Relaxed structures from a DFT study of these cases:
- an N dangling bond (backed by three Ga) with Se in place of the N near the interface of SiO2 on the polar faces of GaN
- an N dangling bond (backed by three Ga) near the interface of SiO2 on the polar faces of GaN

They can include metastable forms and reference structures, such as a clean host or a free molecule. Learned potentials proposed many of the starting structures, and made any amorphous part.

A periodic cell (Ga79H5N74O73SeSi33, charge +1, net moment 1 μB), relaxed in r2SCAN:
265
Lattice="11.4786 0 0 -0.4415 11.4701 0 0.483 -0.349 25.1699" pbc="T T T"
Se 10.732 9.583 0.047
N 8.414 7.166 0.501
N 2.413 8.791 0.536
N 9.406 4.201 0.688
N 6.255 4.883 0.743
N 3.243 5.732 0.733
N 0.161 6.459 0.716
N 5.427 8.002 0.715
N 4.597 11.142 0.657
N 1.963 0.48 0.802
N 1.044 3.452 0.821
N 10.332 1.224 0.866
N 7.219 1.941 0.896
N 7.682 10.376 0.856
N 4.141 2.733 0.985
Ga 8.008 5.411 1.282
Ga 1.91 7.063 1.323
Ga 10.192 7.569 1.259
Ga 7.207 8.543 1.345
Ga 4.13 9.355 1.298
Ga 1.248 10.123 1.319
Ga 6.747 0.149 1.431
Ga 3.75 0.915 1.413
Ga 8.994 2.462 1.433
Ga 11.157 4.71 1.359
Ga 5.014 6.196 1.403
Ga 0.607 1.681 1.467
Ga 5.901 3.198 1.535
Ga 2.786 3.993 1.451
Ga 9.392 10.97 1.513
N 10.257 7.772 3.211
N 11.164 4.72 3.311
N 8.073 5.495 3.26
N 5.001 6.258 3.333
N 1.912 7.041 3.286
N 7.203 8.54 3.288
N 4.121 9.328 3.271
N 1.042 10.077 3.254
N 6.766 0.133 3.371
N 3.691 0.896 3.365
N 0.601 1.676 3.389
N 8.97 2.441 3.378
N 5.886 3.196 3.446
N 2.781 3.979 3.377
N 9.428 10.853 3.403
Ga 0.137 6.514 3.919
Ga 10.76 9.542 3.924
Ga 1.92 0.387 3.987
Ga 10.311 1.185 4.032
Ga 7.21 1.913 4.032
Ga 4.101 2.69 4.029
Ga 1.016 3.47 4.003
Ga 9.393 4.243 3.974
Ga 6.33 4.998 4.006
Ga 3.232 5.766 3.979
Ga 8.51 7.261 3.953
Ga 5.432 8.047 3.961
Ga 2.368 8.813 3.954
Ga 7.641 10.316 3.994
Ga 4.561 11.089 4.007
N 1.902 0.381 5.926
N 1.007 3.46 5.928
N 9.384 4.245 5.916
N 6.317 5.004 5.942
N 3.241 5.763 5.914
N 0.134 6.522 5.878
N 8.518 7.278 5.903
N 5.439 8.049 5.917
N 2.359 8.832 5.903
N 10.76 9.556 5.875
N 7.649 10.324 5.934
N 10.3 1.164 5.966
N 7.189 1.919 5.957
N 4.089 2.697 5.968
N 4.558 11.094 5.951
Ga 11.159 4.73 6.547
Ga 1.915 7.04 6.521
Ga 10.282 7.794 6.546
Ga 6.771 0.133 6.592
Ga 3.66 0.896 6.579
Ga 0.605 1.675 6.587
Ga 8.954 2.454 6.555
Ga 5.871 3.219 6.579
Ga 2.757 3.995 6.578
Ga 8.067 5.508 6.61
Ga 4.996 6.271 6.6
Ga 7.201 8.547 6.593
Ga 4.123 9.312 6.597
Ga 1.022 10.081 6.591
Ga 9.431 10.819 6.554
N 1.936 7.047 8.443
N 6.775 0.137 8.538
N 3.648 0.901 8.52
N 0.615 1.669 8.534
N 8.933 2.453 8.475
N 5.854 3.229 8.517
N 2.722 4.011 8.509
N 11.15 4.715 8.483
N 10.273 7.799 8.492
N 7.207 8.555 8.547
N 9.447 10.81 8.496
N 8.043 5.507 8.565
N 4.997 6.272 8.552
N 4.135 9.314 8.559
N 1.023 10.091 8.561
Ga 10.278 1.171 9.034
Ga 0.167 6.521 9.017
Ga 7.175 1.948 9.148
Ga 4.056 2.729 9.078
Ga 9.383 4.22 9.149
Ga 4.553 11.131 9.143
Ga 0.982 3.459 9.21
Ga 3.221 5.773 9.197
Ga 8.524 7.282 9.213
Ga 5.468 8.027 9.229
Ga 2.344 8.795 9.163
Ga 10.755 9.541 9.226
Ga 7.687 10.34 9.182
Ga 1.914 0.396 9.251
Ga 6.272 4.985 9.261
N 10.238 1.185 10.906
N 0.23 6.525 10.879
N 3.989 2.764 10.954
N 7.131 1.959 11.088
N 9.362 4.208 11.085
N 3.23 5.77 11.115
N 2.382 8.803 11.109
N 7.75 10.367 11.123
N 4.54 11.155 11.116
N 0.902 3.433 11.228
N 8.517 7.269 11.18
N 5.49 8.055 11.24
N 1.933 0.409 11.299
N 6.217 4.962 11.268
N 10.793 9.488 11.255
Ga 4.137 9.348 11.508
Ga 11.109 4.849 11.627
Ga 6.807 0.162 11.707
Ga 0.435 1.573 11.733
Ga 8.926 2.417 11.682
Ga 5.724 3.123 11.734
Ga 10.354 7.596 11.693
Ga 9.543 10.909 11.698
Ga 3.756 1.053 11.756
Ga 2.724 4.002 11.806
Ga 8.02 5.453 11.783
Ga 1.898 7.002 11.805
Ga 7.28 8.616 11.893
Ga 1.096 10.036 11.931
Ga 4.913 6.275 11.984
O 10.621 6.064 13.067
O 10.964 0.339 13.2
O 4.892 2.043 13.196
H 2.748 3.941 13.328
H 1.678 6.929 13.311
O 8.921 1.978 13.439
O 6.203 11.275 13.437
O 8.172 5.321 13.572
O 7.431 8.918 13.684
O 1.42 9.752 13.677
O 4.77 6.423 13.802
Si 9.815 0.925 14.268
Si 9.596 5.59 14.256
Si 7.081 10.334 14.401
O 8.499 11.107 14.747
Si 4.959 2.433 14.799
O 6.034 3.666 14.858
O 10.138 4.245 14.941
O 3.549 10.636 14.887
O 3.095 8.076 14.964
Si 2.358 9.515 14.951
Si 3.891 6.68 15.139
O 3.498 2.89 15.315
O 2.801 5.467 15.309
O 9.615 6.826 15.299
O 10.554 1.679 15.489
O 5.456 1.198 15.699
O 0.967 3.483 15.662
O 6.092 10.215 15.693
Si 10.878 3.209 15.932
Si 2.479 4 15.912
Si 4.736 11.08 15.914
O 7.327 5.881 16.028
Si 6.749 4.347 16.152
O 1.523 9.675 16.315
Si 8.489 6.969 16.439
O 4.733 6.783 16.561
O 8.176 8.553 16.64
O 7.891 3.337 16.681
O 10.461 9.96 16.82
O 5.594 4.444 17.293
O 4.2 10.832 17.414
O 10.333 3.383 17.466
O 2.615 4.073 17.497
Si 0.438 9.619 17.483
Si 8.993 9.698 17.463
O 8.051 10.999 17.655
Si 5.21 5.92 17.871
O 9.058 6.501 17.879
Si 8.797 3.232 18.029
O 0.389 8.13 18.156
O 0.853 10.738 18.601
O 6.536 6.423 18.71
O 8.548 1.844 18.8
Si 4.826 -0.118 18.93
Si 2.663 4.85 18.893
O 3.997 5.78 18.928
Si 7.961 0.352 18.96
O 9.368 9.255 18.988
O 6.368 0.328 19.107
O 8.323 4.376 19.087
O 1.355 5.784 19.111
Si 8.078 5.98 19.061
O 3.936 1.223 19.164
Si 0.9 7.301 19.453
O 3.958 10.119 19.907
O 2.744 3.65 19.956
O 2.218 8.069 19.969
Si 1.171 -0.201 20.137
Si 3.102 2.108 20.244
O 8.101 11.118 20.312
O 1.677 1.319 20.377
Si 9.384 10.142 20.351
O 8.549 6.629 20.46
O 11.188 7.201 20.588
O 10.659 11.114 20.562
Si 2.851 9.314 20.781
O 1.632 10.339 21.105
Si 9.728 7.399 21.256
O 4.056 2.26 21.548
O 9.387 8.973 21.462
O 3.389 8.677 22.161
O 5.283 0.084 22.391
Si 4.837 1.578 22.762
O 9.646 6.801 22.8
O 6.067 2.33 23.52
O 4.998 4.661 23.479
O 11.086 4.662 23.531
O 1.395 7.613 23.498
O 5.62 9.011 23.517
O 1.142 0.776 23.606
O 9.875 2.273 23.578
O 8.404 4.477 23.644
O 2.357 4.961 23.587
O 6.918 6.584 23.631
Si 2.716 8.521 23.654
O 7.73 -0.232 23.796
O 2.449 10.155 23.842
O 9.796 10.678 23.769
Ga 5.516 10.768 23.84
O 3.658 1.295 23.91
Ga 0.838 5.919 23.912
O 4.153 7.026 23.865
Si 8.498 7.021 23.916
O 8.249 8.619 23.866
Si 9.837 3.811 24.032
Ga 6.633 4.057 23.955
Ga 10.898 0.9 24.072
Si 3.774 5.4 24.119
Si 5.715 7.586 24.13
Si 2.499 0.204 24.193
Si 8.339 10.156 24.259
H 7.657 1.554 25.041
H 1.576 3.105 24.967
H 4.668 2.375 25.138

A periodic cell (Ga79H5N74O73SeSi33, charge +2), relaxed in HSE06:
265
Lattice="11.4786 0 0 -0.4415 11.4701 0 0.483 -0.349 25.1699" pbc="T T T"
N 8.441 7.226 0.462
N 2.531 8.81 0.573
N 9.443 4.225 0.664
N 6.287 4.887 0.729
N 3.263 5.708 0.717
N 0.211 6.443 0.72
N 4.631 11.171 0.729
N 1.981 0.465 0.785
N 10.381 1.221 0.845
N 1.07 3.445 0.823
N 5.467 8.008 0.754
N 7.264 1.944 0.898
N 7.73 10.352 0.879
N 4.168 2.721 0.994
Ga 10.273 7.647 1.15
Ga 1.248 10.087 1.243
Ga 8.044 5.44 1.257
Ga 1.971 7.07 1.325
Ga 9.031 2.5 1.418
Ga 11.188 4.709 1.378
Ga 5.039 6.178 1.411
Ga 7.243 8.529 1.39
Ga 4.187 9.38 1.377
Ga 6.768 0.172 1.47
Ga 3.757 0.915 1.46
Ga 0.648 1.675 1.473
Ga 5.929 3.201 1.534
Ga 2.813 3.978 1.465
Ga 9.28 11.127 1.581
N 10.286 7.807 3.129
N 8.1 5.509 3.234
N 1.051 10.075 3.195
N 11.188 4.73 3.309
N 5.021 6.261 3.328
N 1.943 7.05 3.272
N 7.226 8.545 3.308
N 4.157 9.338 3.315
N 6.799 0.142 3.39
N 3.708 0.9 3.389
N 0.626 1.682 3.385
N 9.002 2.45 3.36
N 5.912 3.203 3.439
N 2.805 3.985 3.379
N 9.45 10.867 3.407
Ga 0.157 6.535 3.893
Ga 8.553 7.269 3.935
Ga 2.382 8.825 3.949
Ga 10.789 9.546 3.909
Ga 1.934 0.38 3.985
Ga 7.24 1.93 4.04
Ga 4.127 2.7 4.043
Ga 1.041 3.478 4.011
Ga 9.414 4.257 3.971
Ga 6.358 5.006 4.003
Ga 3.253 5.772 3.988
Ga 5.455 8.042 3.988
Ga 7.655 10.314 4.027
Ga 4.587 11.103 4.037
Ga 10.344 1.213 4.053
N 0.148 6.535 5.85
N 1.915 0.383 5.916
N 1.023 3.467 5.925
N 9.4 4.253 5.903
N 6.337 5.013 5.932
N 3.256 5.772 5.911
N 8.544 7.285 5.881
N 5.458 8.052 5.926
N 2.372 8.843 5.891
N 10.776 9.565 5.853
N 7.668 10.33 5.945
N 10.318 1.174 5.968
N 7.21 1.93 5.955
N 4.107 2.706 5.97
N 4.578 11.104 5.964
Ga 11.175 4.743 6.54
Ga 1.927 7.049 6.517
Ga 10.302 7.803 6.542
Ga 6.79 0.145 6.604
Ga 3.672 0.904 6.583
Ga 0.626 1.682 6.593
Ga 8.971 2.467 6.562
Ga 5.89 3.23 6.584
Ga 2.773 4.004 6.582
Ga 8.086 5.518 6.606
Ga 5.013 6.273 6.606
Ga 7.223 8.547 6.598
Ga 4.137 9.317 6.603
Ga 1.036 10.087 6.593
Ga 9.453 10.825 6.559
N 1.942 7.054 8.434
N 6.788 0.145 8.537
N 3.656 0.908 8.515
N 0.628 1.675 8.53
N 8.945 2.462 8.472
N 5.865 3.237 8.513
N 2.732 4.018 8.505
N 11.16 4.724 8.47
N 5.008 6.277 8.548
N 10.284 7.808 8.48
N 7.22 8.56 8.541
N 9.461 10.816 8.491
N 8.053 5.515 8.555
N 4.144 9.319 8.556
N 1.032 10.098 8.552
Ga 10.29 1.178 9.032
Ga 0.174 6.528 9.017
Ga 7.184 1.957 9.149
Ga 4.066 2.736 9.076
Ga 9.393 4.23 9.146
Ga 4.562 11.139 9.139
Ga 0.99 3.469 9.209
Ga 3.229 5.781 9.193
Ga 8.536 7.288 9.211
Ga 5.479 8.031 9.227
Ga 2.35 8.802 9.162
Ga 10.766 9.547 9.228
Ga 7.699 10.346 9.181
Ga 1.924 0.401 9.254
Ga 6.281 4.993 9.264
N 10.245 1.191 10.899
N 3.994 2.769 10.947
N 0.226 6.529 10.877
N 7.133 1.967 11.082
N 9.365 4.215 11.076
N 3.233 5.777 11.105
N 2.387 8.812 11.103
N 7.756 10.376 11.116
N 4.542 11.161 11.103
N 0.9 3.439 11.218
N 8.521 7.276 11.172
N 5.493 8.06 11.229
N 10.797 9.492 11.246
N 1.938 0.414 11.295
N 6.219 4.968 11.265
Ga 4.143 9.355 11.491
Ga 11.108 4.856 11.628
Ga 6.81 0.168 11.697
Ga 0.44 1.579 11.723
Ga 8.93 2.423 11.671
Ga 5.724 3.128 11.731
Ga 10.355 7.601 11.692
Ga 9.549 10.916 11.692
Ga 3.761 1.06 11.75
Ga 2.724 4.008 11.793
Ga 8.024 5.46 11.779
Ga 1.901 7.008 11.794
Ga 7.282 8.624 11.883
Ga 1.097 10.039 11.932
Ga 4.911 6.282 11.984
O 10.608 6.068 13.068
O 10.952 0.346 13.189
O 4.873 2.047 13.191
H 2.746 3.94 13.318
H 1.665 6.933 13.302
O 8.92 1.98 13.422
O 6.182 11.274 13.42
O 8.167 5.322 13.565
O 7.416 8.93 13.67
O 1.403 9.741 13.678
O 4.726 6.441 13.798
Si 9.802 0.927 14.256
Si 9.583 5.592 14.259
Si 7.063 10.342 14.386
O 8.479 11.115 14.727
Si 4.923 2.417 14.8
O 5.998 3.648 14.876
O 3.522 10.597 14.911
O 10.12 4.253 14.953
O 3.031 8.048 14.994
Si 2.317 9.494 14.965
Si 3.848 6.665 15.14
O 3.46 2.871 15.306
O 2.772 5.441 15.296
O 9.578 6.82 15.308
O 10.527 1.677 15.482
O 5.403 1.175 15.696
O 0.934 3.468 15.666
O 6.078 10.218 15.677
Si 10.846 3.202 15.936
Si 2.445 3.982 15.904
Si 4.713 11.056 15.917
O 7.286 5.87 16.032
Si 6.709 4.337 16.163
O 1.469 9.668 16.319
Si 8.448 6.955 16.442
O 4.686 6.757 16.565
O 7.856 3.339 16.693
O 8.142 8.537 16.661
O 10.413 9.959 16.838
O 5.559 4.429 17.305
O 4.206 10.79 17.426
O 10.294 3.36 17.47
O 2.577 4.062 17.489
Si 0.387 9.596 17.484
Si 8.949 9.688 17.477
O 8.003 10.981 17.68
Si 5.161 5.9 17.875
O 9.004 6.482 17.885
Si 8.761 3.222 18.036
O 0.32 8.095 18.133
O 0.81 10.688 18.627
O 6.483 6.399 18.724
O 8.489 1.837 18.803
Si 4.797 -0.161 18.94
Si 2.616 4.823 18.887
O 3.946 5.756 18.932
Si 7.917 0.344 18.974
O 9.337 9.259 19.006
O 8.294 4.362 19.104
O 1.299 5.747 19.12
Si 8.024 5.959 19.06
O 6.331 0.286 19.158
O 3.906 1.183 19.15
Si 0.839 7.268 19.423
O 2.699 3.611 19.94
O 2.159 8.044 19.912
O 3.902 10.09 19.932
Si 1.146 -0.237 20.153
Si 3.088 2.079 20.224
O 8.081 11.136 20.33
O 1.682 1.269 20.404
Si 9.353 10.158 20.353
O 8.496 6.628 20.456
O 11.144 7.205 20.592
O 10.634 11.112 20.593
Si 2.783 9.255 20.764
O 1.576 10.275 21.129
Si 9.67 7.416 21.224
O 4.075 2.255 21.507
O 9.34 8.987 21.469
O 3.271 8.526 22.122
O 5.276 0.093 22.431
Si 4.84 1.603 22.739
O 9.575 6.87 22.798
O 6.087 2.322 23.502
O 4.999 4.626 23.47
O 11.062 4.714 23.48
O 2.37 5.05 23.503
O 1.173 0.663 23.582
O 9.957 2.274 23.585
O 8.408 4.453 23.633
O 6.86 6.607 23.616
O 1.44 7.793 23.827
Si 3.155 8.619 23.752
O 5.079 9.028 23.77
O 2.72 10.226 23.847
O 7.67 -0.27 23.852
O 3.649 1.383 23.896
Ga 6.644 4.033 23.942
O 4.16 6.983 23.887
Si 8.439 7.081 23.904
O 7.981 8.658 23.851
O 9.802 10.624 23.911
Ga 5.457 10.841 23.929
Ga 10.929 0.844 24.029
Si 9.852 3.814 24.008
Ga 0.85 5.865 23.973
Si 3.788 5.364 24.115
Si 2.567 0.217 24.184
Si 5.703 7.598 24.205
Si 8.329 10.165 24.282
Se 0.139 8.917 24.493
H 7.688 1.544 25.046
H 1.602 3.077 24.973
H 4.667 2.34 25.147

A periodic cell (Ga79H5N74O73SeSi33, charge +1, net moment 1 μB), relaxed in HSE06:
265
Lattice="11.4786 0 0 -0.4415 11.4701 0 0.483 -0.349 25.1699" pbc="T T T"
Se 10.71 9.592 0.051
N 8.412 7.155 0.507
N 2.409 8.798 0.521
N 9.405 4.196 0.697
N 6.252 4.874 0.748
N 3.241 5.728 0.735
N 0.158 6.456 0.718
N 5.429 7.993 0.719
N 4.602 11.137 0.654
N 1.961 0.486 0.811
N 1.041 3.449 0.831
N 10.325 1.222 0.882
N 7.217 1.932 0.906
N 7.679 10.362 0.871
N 4.139 2.729 0.986
Ga 8.003 5.401 1.284
Ga 1.909 7.061 1.315
Ga 10.184 7.55 1.261
Ga 7.205 8.528 1.349
Ga 4.133 9.349 1.288
Ga 1.254 10.131 1.315
Ga 6.745 0.14 1.437
Ga 3.754 0.912 1.409
Ga 8.99 2.46 1.442
Ga 11.158 4.708 1.364
Ga 5.011 6.189 1.402
Ga 0.602 1.682 1.477
Ga 5.897 3.19 1.537
Ga 2.785 3.99 1.452
Ga 9.382 10.973 1.53
N 10.254 7.768 3.207
N 1.039 10.071 3.246
N 11.161 4.716 3.313
N 8.07 5.489 3.261
N 4.998 6.252 3.331
N 1.911 7.039 3.277
N 7.201 8.532 3.29
N 4.118 9.322 3.263
N 6.764 0.126 3.374
N 3.69 0.89 3.362
N 0.597 1.671 3.395
N 8.967 2.437 3.385
N 5.883 3.19 3.446
N 2.779 3.975 3.377
N 9.425 10.848 3.412
Ga 0.136 6.511 3.914
Ga 2.365 8.808 3.948
Ga 10.757 9.537 3.92
Ga 1.919 0.382 3.982
Ga 10.308 1.181 4.036
Ga 7.207 1.907 4.031
Ga 4.099 2.684 4.026
Ga 1.014 3.467 4.003
Ga 9.39 4.238 3.974
Ga 6.326 4.992 4.003
Ga 3.229 5.762 3.974
Ga 8.508 7.254 3.953
Ga 5.428 8.041 3.957
Ga 7.637 10.308 3.995
Ga 4.557 11.082 4.002
N 1.9 0.374 5.919
N 1.005 3.454 5.925
N 9.382 4.24 5.914
N 6.315 4.998 5.937
N 3.238 5.758 5.907
N 0.132 6.517 5.872
N 8.517 7.271 5.899
N 5.436 8.043 5.912
N 2.357 8.826 5.895
N 10.759 9.549 5.869
N 7.647 10.316 5.933
N 4.556 11.087 5.946
N 10.298 1.158 5.966
N 7.187 1.913 5.955
N 4.087 2.69 5.963
Ga 8.951 2.449 6.549
Ga 11.157 4.725 6.54
Ga 1.913 7.033 6.514
Ga 10.281 7.788 6.54
Ga 9.43 10.811 6.547
Ga 6.768 0.126 6.585
Ga 3.657 0.889 6.571
Ga 0.604 1.668 6.58
Ga 5.868 3.213 6.573
Ga 2.756 3.989 6.57
Ga 8.065 5.502 6.604
Ga 4.993 6.264 6.592
Ga 7.199 8.54 6.586
Ga 4.121 9.305 6.59
Ga 1.02 10.074 6.582
N 1.933 7.04 8.434
N 6.773 0.131 8.528
N 3.647 0.893 8.51
N 0.615 1.661 8.525
N 8.931 2.447 8.467
N 5.851 3.223 8.508
N 2.721 4.004 8.501
N 11.148 4.708 8.474
N 4.995 6.265 8.543
N 10.271 7.793 8.484
N 7.206 8.548 8.538
N 1.021 10.084 8.549
N 9.446 10.801 8.488
N 8.04 5.501 8.557
N 4.133 9.306 8.552
Ga 10.277 1.164 9.019
Ga 0.164 6.513 9.007
Ga 7.173 1.942 9.136
Ga 4.054 2.722 9.066
Ga 9.38 4.214 9.137
Ga 4.552 11.125 9.13
Ga 1.913 0.388 9.239
Ga 0.98 3.452 9.199
Ga 3.219 5.766 9.185
Ga 8.521 7.275 9.203
Ga 5.468 8.018 9.216
Ga 2.339 8.789 9.15
Ga 10.755 9.534 9.216
Ga 7.685 10.333 9.169
Ga 6.27 4.979 9.252
N 10.238 1.177 10.889
N 3.988 2.755 10.942
N 0.224 6.516 10.868
N 7.129 1.953 11.074
N 9.359 4.202 11.07
N 3.228 5.762 11.102
N 2.379 8.797 11.093
N 7.749 10.363 11.108
N 4.538 11.147 11.102
N 0.896 3.424 11.212
N 8.515 7.264 11.169
N 5.488 8.048 11.224
N 10.793 9.48 11.244
N 1.933 0.401 11.284
N 6.217 4.954 11.257
Ga 4.134 9.339 11.478
Ga 11.105 4.841 11.613
Ga 6.805 0.155 11.689
Ga 3.754 1.045 11.736
Ga 0.435 1.565 11.711
Ga 8.926 2.409 11.661
Ga 5.721 3.115 11.72
Ga 10.351 7.589 11.678
Ga 9.544 10.904 11.678
Ga 2.718 3.993 11.787
Ga 8.021 5.446 11.772
Ga 1.896 6.995 11.785
Ga 7.277 8.613 11.877
Ga 1.097 10.028 11.922
Ga 4.911 6.267 11.97
O 10.616 6.053 13.054
O 10.967 0.339 13.175
O 4.883 2.049 13.187
H 2.734 3.921 13.314
H 1.669 6.929 13.296
O 6.648 -0.182 13.421
O 8.94 1.981 13.417
O 8.179 5.31 13.56
O 7.421 8.932 13.663
O 1.445 9.747 13.665
O 4.76 6.416 13.788
Si 9.824 0.925 14.244
Si 9.597 5.58 14.247
Si 7.082 10.347 14.38
O 8.505 11.111 14.717
Si 4.949 2.422 14.792
O 6.034 3.642 14.871
O 10.142 4.244 14.944
O 3.553 10.606 14.912
O 3.09 8.054 14.964
Si 2.359 9.492 14.951
Si 3.89 6.662 15.129
O 3.492 2.885 15.308
O 2.799 5.453 15.295
O 9.607 6.812 15.292
O 10.563 1.674 15.465
O 5.431 1.183 15.692
O 0.965 3.476 15.663
O 6.107 10.227 15.679
Si 10.878 3.199 15.925
Si 2.475 3.994 15.906
Si 4.741 11.066 15.92
O 7.334 5.848 16.03
Si 6.75 4.319 16.162
O 1.511 9.641 16.305
Si 8.49 6.94 16.44
O 4.738 6.754 16.547
O 7.888 3.311 16.693
O 8.175 8.519 16.658
O 10.463 9.911 16.83
O 5.599 4.424 17.3
O 4.235 10.812 17.428
O 10.331 3.354 17.459
O 2.609 4.08 17.488
Si 0.444 9.591 17.486
Si 8.997 9.661 17.475
O 8.067 10.968 17.67
Si 5.22 5.903 17.862
O 9.063 6.464 17.874
Si 8.802 3.206 18.033
O 0.423 8.116 18.185
O 0.854 10.728 18.583
O 6.546 6.4 18.703
O 8.556 1.819 18.802
Si 4.855 -0.158 18.948
Si 2.68 4.836 18.891
O 4.008 5.771 18.919
Si 7.981 0.325 18.971
O 9.377 9.226 18.998
O 6.393 0.29 19.132
O 8.333 4.35 19.092
O 1.376 5.765 19.14
Si 8.084 5.952 19.058
O 3.961 1.177 19.191
Si 0.918 7.278 19.482
O 2.784 3.624 19.936
O 3.988 10.071 19.916
O 2.228 8.039 20.025
Si 1.186 -0.211 20.115
Si 3.118 2.082 20.241
O 1.681 1.313 20.349
O 8.133 11.102 20.32
Si 9.405 10.117 20.353
O 8.556 6.609 20.452
O 11.193 7.172 20.599
O 10.683 11.08 20.56
Si 2.868 9.299 20.802
O 1.663 10.347 21.08
Si 9.73 7.374 21.256
O 9.403 8.951 21.465
O 4.048 2.236 21.559
O 3.382 8.699 22.21
O 5.304 0.082 22.407
Si 4.841 1.568 22.77
O 9.636 6.779 22.798
O 6.065 2.329 23.524
O 11.086 4.649 23.546
O 4.998 4.65 23.484
O 1.379 7.61 23.517
O 5.647 9.002 23.527
O 1.138 0.828 23.635
O 9.865 2.267 23.595
O 2.364 4.965 23.591
O 6.92 6.576 23.638
O 8.406 4.479 23.663
Si 2.677 8.54 23.685
O 7.773 -0.25 23.801
O 2.366 10.162 23.849
O 9.844 10.634 23.838
Ga 5.555 10.759 23.839
O 3.667 1.278 23.918
Ga 0.841 5.907 23.916
O 4.167 7.015 23.874
Si 8.498 6.998 23.92
O 8.269 8.599 23.879
Si 9.835 3.805 24.045
Ga 6.631 4.053 23.958
Ga 10.892 0.902 24.094
Si 3.781 5.401 24.121
Si 5.717 7.576 24.135
Si 2.485 0.22 24.206
Si 8.356 10.127 24.284
H 1.57 3.096 24.979
H 7.66 1.545 25.053
H 4.664 2.369 25.14
